Computed values

With MACE-MPA-0 (machine-learned potential), we obtain for ZnCdHg₂SeTe₃ (Pmm2) a lowest zone-centre optic mode frequency (negative when imaginary) of 25.82 cm-1.

With HSE06 hybrid DFT, we obtain for Li₂O (Fm3̄m) (uniaxially strained by +4.5% along [001]) a lowest zone-centre optic mode frequency (negative when imaginary) of 418.1 cm-1.

Calculations on Mg3Ir2ZnSi2 (P3m1) with DFT (PBEsol) yield a lowest zone-centre optic mode frequency (negative when imaginary) of 82.79 cm-1, a phonon-induced electrical resistivity parallel to the basal plane at 300 K of 6.478 micro-ohm cm, an electron-phonon coupling constant λ of 0.233 and an electron mean free path λ (300 K) of 20.86 nm.

Calculations on FeV (Pm3̄m) ((001) in-plane biaxial strain of -1%) with DFT (PBEsol) yield a lowest zone-centre optic mode frequency (negative when imaginary) of 210.5 cm-1.